## In2Zr3N in P4_132
r2SCAN results
shear modulus: 76 GPa
Young's modulus: 193 GPa

## monoclinic Cr2NaK3O8
r2SCAN results
shear modulus: 21 GPa
Young's modulus: 52 GPa

## CuDy3O in Cmcm
r2SCAN results
shear modulus: 43 GPa
Young's modulus: 111 GPa

## pyrite iron disulfide in Pa-3
r2SCAN+rVV10 results
shear modulus: 149 GPa
Young's modulus: 342 GPa
experimental value: shear modulus 125.7 GPa (pyrite, single crystal, 298 K), Young's modulus 286.8 GPa (pyrite, 298 K, average value)